## the aqueous equilibrium [Hf(OH)2(H2O)6]²⁺ + H2O2 ⇌ [Hf(HO2)(OH)(H2O)5]²⁺ + 2 H2O, ligand, in any protonation state: peroxide
ωB97M-V/C-PCM//B3LYP-D4 with no outer waters results
remark: not checked against measurements, and ωB97M-V/SMD's mean absolute error on binding constants is 8.1 log units
log Keq at 25 °C: 3.9

## ligand exchange between [TeOF2(OH)3]⁻ and HF yielding [TeOF3(OH)2]⁻ and H2O in aqueous solution
DLPNO-CCSD(T)/CBS//B3LYP-D4 plus ωB97M-V/SMD solvation with no outer waters results
remark: not checked against measurements, and ωB97M-V/SMD's mean absolute error on binding constants is 8.1 log units
log Keq at 25 °C: 3.7

## the aqueous equilibrium [Zr(OH)2(H2O)6]²⁺ + C6H8O7 ⇌ [Zr(C6H6O7)(H2O)5]²⁺ + 3 H2O, ligand, in any protonation state: citrate
ωB97M-V/SMD//B3LYP-D4 with no outer waters results
remark: not checked against measurements, and ωB97M-V/SMD's mean absolute error on binding constants is 8.1 log units
log Keq at 25 °C: 11.3
ΔrG° at 25 °C: -64.7 kJ mol⁻¹

## aqueous equilibrium [Sb(OH)4]⁻ + C4H6O6 ⇌ [Sb(C4H3O6)(OH)]⁻ + 3 H2O, ligand, in any protonation state: L-tartrate
LC-ωPBE-D3(BJ)/SMD//B3LYP-D4 with no outer waters results
remark: not checked against measurements, and ωB97M-V/SMD's mean absolute error on binding constants is 8.1 log units
log Keq at 25 °C: 17.3

## reaction [WO2(OH)2(H2O)2] + H3PO4 ⇌ [WO2(H2PO4)(OH)(H2O)2] + H2O in aqueous solution, ligand, in any protonation state: phosphate
ωB97M-V/SMD//B3LYP-D4 with 12 explicit outer waters plus a DLPNO-CCSD(T) correction found without them results
remark: not checked against measurements, and ωB97M-V/SMD's mean absolute error on binding constants is 1.8 log units
log Keq at 25 °C: 2.1

## binding of neutral C3H4O4 to [Zr(C3H2O4)(OH)2(H2O)4] in water yielding [Zr(C3H2O4)2(H2O)4] and 2 H2O, ligand, in any protonation state: malonate
r2SCAN-D4/SMD//B3LYP-D4 with 12 explicit outer waters results
remark: not checked against measurements, and ωB97M-V/SMD's mean absolute error on binding constants is 1.8 log units
log Keq at 25 °C: 7.1

## ligand exchange between [TaOF3(OH)(H2O)]⁻ and HF yielding [TaF4(OH)2]⁻ and H2O in aqueous solution
PBE0-D3(BJ)/SMD//B3LYP-D4 with no outer waters results
remark: not checked against measurements, and ωB97M-V/SMD's mean absolute error on binding constants is 8.1 log units
log Keq at 25 °C: 9.9

## reaction [Hf(OH)2(H2O)6]²⁺ + C2H4O2 ⇌ [Hf(C2H3O2)(OH)(H2O)4]²⁺ + 3 H2O in aqueous solution, ligand, in any protonation state: acetate
ωB97M-V/C-PCM//B3LYP-D4 with no outer waters results
remark: not checked against measurements, and ωB97M-V/SMD's mean absolute error on binding constants is 8.1 log units
log Keq at 25 °C: 5.3